DFT results

Q: What does LAK give for InMgLi2 (space group Fm-3m) (remark: not checked against measurements)?
A: The resistivity–mean free path product, constant-λ approximation is 11.6 ×10⁻¹⁶ Ω m².

Q: What does r2SCAN meta-GGA give for Al2Pd2La (space group P4/nmm) (r2SCAN-optimized geometry)?
A: The ρ₀λ product along a (constant mean free path approximation) is 9.69 ×10⁻¹⁶ Ω m², the ρλ along the c axis at constant λ is 34.6 ×10⁻¹⁶ Ω m² and the resistivity-mean free path product ρλ in the constant-λ approximation (from the orientationally averaged conductivity) is 12.7 ×10⁻¹⁶ Ω m².

Task: estimate the r2SCAN + spin-orbit coupling result for HfMo2 (space group Fd-3m) (r2SCAN structure).
Answer: resistivity–mean free path product, constant-λ approximation 12.2 ×10⁻¹⁶ Ω m²

Q: What does TASK give for Co3ZrB2 (space group P6/mmm) (remark: not checked against measurements; the lattice has imaginary phonons at 295 K in one or more functionals)?
A: The ρ₀λ product along a (constant mean free path approximation) is 23.3 ×10⁻¹⁶ Ω m², the ρλ along the c axis at constant λ is 5.60 ×10⁻¹⁶ Ω m² and the ρλ averaged over directions at constant λ is 11.3 ×10⁻¹⁶ Ω m².

Task: estimate the r2SCAN + spin-orbit coupling result for beta-Bi2Rh (r2SCAN-relaxed structure, a < b < c) (remark: without dispersion, so weakly bound layers or chains may lie too far apart).
Answer: resistivity-mean free path product ρλ in the constant-λ approximation (from the orientationally averaged conductivity) 98.5 ×10⁻¹⁶ Ω m²

Q: What does LAK give for β′-RuNb (r2SCAN-optimized geometry) (remark: the lattice has imaginary phonons at 295 K in one or more functionals)?
A: The ρ₀λ product along a (constant mean free path approximation) is 6.09 ×10⁻¹⁶ Ω m², the ρλ along the c axis at constant λ is 4.66 ×10⁻¹⁶ Ω m² and the resistivity-mean free path product ρλ in the constant-λ approximation (from the orientationally averaged conductivity) is 5.52 ×10⁻¹⁶ Ω m².

Q: What does HSE06 hybrid DFT give for SrIn4 (space group I4/mmm) (r2SCAN structure)?
A: The ρ₀λ product along a (constant mean free path approximation) is 22.3 ×10⁻¹⁶ Ω m², the ρλ along the c axis at constant λ is 66.8 ×10⁻¹⁶ Ω m² and the resistivity-mean free path product ρλ in the constant-λ approximation (from the orientationally averaged conductivity) is 28.6 ×10⁻¹⁶ Ω m².

Q: What does DFT (PBEsol) give for AlNbRu2 (space group Fm-3m) (r2SCAN-optimized geometry) (remark: it has a gap, or nearly one, in some functional, so may be no metal)?
A: The resistivity–mean free path product, constant-λ approximation is 92.5 ×10⁻¹⁶ Ω m².

Task: estimate the DFT (PBEsol) result for Os2Al3 (space group I4/mmm) (remark: not checked against measurements).
Answer: ρ₀λ product along a (constant mean free path approximation) 11.6 ×10⁻¹⁶ Ω m², ρλ along the c axis at constant λ 38.0 ×10⁻¹⁶ Ω m² and ρλ averaged over directions at constant λ 15.1 ×10⁻¹⁶ Ω m²

Q: What does HSE06 hybrid DFT give for CdHg2 (space group I4/mmm) (r2SCAN-optimized geometry) (remark: the lattice has imaginary phonons at 295 K in one or more functionals)?
A: The ρ₀λ product along a (constant mean free path approximation) is 12.2 ×10⁻¹⁶ Ω m², the ρλ along the c axis at constant λ is 9.80 ×10⁻¹⁶ Ω m² and the resistivity-mean free path product ρλ in the constant-λ approximation (from the orientationally averaged conductivity) is 11.3 ×10⁻¹⁶ Ω m².

Task: estimate the r2SCAN + spin-orbit coupling result for Laves phase Bi2Cs (r2SCAN-optimized geometry) (remark: without dispersion, so weakly bound layers or chains may lie too far apart).
Answer: resistivity–mean free path product, constant-λ approximation 22.5 ×10⁻¹⁶ Ω m²

Task: estimate the r2SCAN + spin-orbit coupling result for GaTaNi2 (space group Fm-3m) (r2SCAN-optimized geometry) (remark: the lattice has imaginary phonons at 295 K in one or more functionals).
Answer: resistivity–mean free path product, constant-λ approximation 12.2 ×10⁻¹⁶ Ω m²

Q: What does r2SCAN + spin-orbit coupling give for Au2ScAl (space group Fm-3m) (remark: not checked against measurements; the phonons aren't converged; the lattice has imaginary phonons at 295 K in one or more functionals)?
A: The resistivity–mean free path product, constant-λ approximation is 10.8 ×10⁻¹⁶ Ω m².

Task: estimate the DFT (PBEsol) result for SnCuLi2 (space group F-43m) (r2SCAN-optimized geometry).
Answer: resistivity–mean free path product, constant-λ approximation 11.1 ×10⁻¹⁶ Ω m²

Q: What does r2SCAN + spin-orbit coupling give for La2Zn17 (space group R-3m) (r2SCAN structure)?
A: The ρ₀λ product along a (constant mean free path approximation) is 22.0 ×10⁻¹⁶ Ω m², the ρλ along the c axis at constant λ is 21.1 ×10⁻¹⁶ Ω m² and the resistivity-mean free path product ρλ in the constant-λ approximation (from the orientationally averaged conductivity) is 21.7 ×10⁻¹⁶ Ω m².

Task: estimate the r2SCAN meta-GGA result for Pt5Ga3 (space group Cmmm) (r2SCAN structure, axes c < a < b) (remark: the lattice has imaginary phonons at 295 K in one or more functionals).
Answer: ρ₀λ product along a (constant mean free path approximation) 10.1 ×10⁻¹⁶ Ω m², product of bulk resistivity and electron mean free path for current along b, with constant mean free path 30.8 ×10⁻¹⁶ Ω m², ρλ along the c axis at constant λ 13.4 ×10⁻¹⁶ Ω m² and resistivity-mean free path product ρλ in the constant-λ approximation (from the orientationally averaged conductivity) 14.6 ×10⁻¹⁶ Ω m²

Q: What does HSE06 hybrid DFT give for half-Heusler MgPdSb (space group F-43m) (r2SCAN structure)?
A: The resistivity–mean free path product, constant-λ approximation is 11.4 ×10⁻¹⁶ Ω m².

Task: estimate the r2SCAN meta-GGA result for SnAu2Y2 (space group P42/mnm) (r2SCAN-optimized geometry).
Answer: ρ₀λ product along a (constant mean free path approximation) 41.3 ×10⁻¹⁶ Ω m², ρλ along the c axis at constant λ 15.9 ×10⁻¹⁶ Ω m² and resistivity-mean free path product ρλ in the constant-λ approximation (from the orientationally averaged conductivity) 27.0 ×10⁻¹⁶ Ω m²

Q: What does HSE06 hybrid DFT give for fully lithiated graphite (LiC6) (r2SCAN-optimized geometry)?
A: The ρ₀λ product along a (constant mean free path approximation) is 9.54 ×10⁻¹⁶ Ω m², the ρλ along the c axis at constant λ is 39.2 ×10⁻¹⁶ Ω m² and the resistivity-mean free path product ρλ in the constant-λ approximation (from the orientationally averaged conductivity) is 12.8 ×10⁻¹⁶ Ω m².

Task: estimate the DFT (PBEsol) result for OsNbTe4 (space group Pmn21) (r2SCAN-relaxed structure, a < b < c) (remark: without dispersion, so weakly bound layers or chains may lie too far apart).
Answer: ρ₀λ product along a (constant mean free path approximation) 28.8 ×10⁻¹⁶ Ω m², product of bulk resistivity and electron mean free path for current along b, with constant mean free path 99.3 ×10⁻¹⁶ Ω m², ρλ along the c axis at constant λ 158 ×10⁻¹⁶ Ω m² and resistivity-mean free path product ρλ in the constant-λ approximation (from the orientationally averaged conductivity) 58.7 ×10⁻¹⁶ Ω m²

Task: estimate the DFT (PBEsol) result for Li2Ca2Ta3O10 (space group I4/mmm) (r2SCAN structure).
Answer: ρ₀λ product along a (constant mean free path approximation) 28.7 ×10⁻¹⁶ Ω m², ρλ along the c axis at constant λ 625 ×10⁻¹⁶ Ω m² and resistivity-mean free path product ρλ in the constant-λ approximation (from the orientationally averaged conductivity) 42.1 ×10⁻¹⁶ Ω m²

Q: What does RPBE give for CaNiN (calcium nickel nitride) (space group P42/mmc) (remark: not checked against measurements)?
A: The ρ₀λ product along a (constant mean free path approximation) is 9.73 ×10⁻¹⁶ Ω m², the ρλ along the c axis at constant λ is 386 ×10⁻¹⁶ Ω m² and the ρλ averaged over directions at constant λ is 14.4 ×10⁻¹⁶ Ω m².

Task: estimate the r2SCAN + spin-orbit coupling result for D022 Pd3Ta (space group I4/mmm) (r2SCAN-optimized geometry).
Answer: ρ₀λ product along a (constant mean free path approximation) 14.0 ×10⁻¹⁶ Ω m², ρλ along the c axis at constant λ 18.8 ×10⁻¹⁶ Ω m² and resistivity-mean free path product ρλ in the constant-λ approximation (from the orientationally averaged conductivity) 15.3 ×10⁻¹⁶ Ω m²

Q: What does DFT (PBEsol) give for Ni2Si (space group Pnma) (r2SCAN structure, axes b < a < c)?
A: The ρ₀λ product along a (constant mean free path approximation) is 10.6 ×10⁻¹⁶ Ω m², the product of bulk resistivity and electron mean free path for current along b, with constant mean free path is 11.3 ×10⁻¹⁶ Ω m², the ρλ along the c axis at constant λ is 12.4 ×10⁻¹⁶ Ω m² and the resistivity-mean free path product ρλ in the constant-λ approximation (from the orientationally averaged conductivity) is 11.4 ×10⁻¹⁶ Ω m².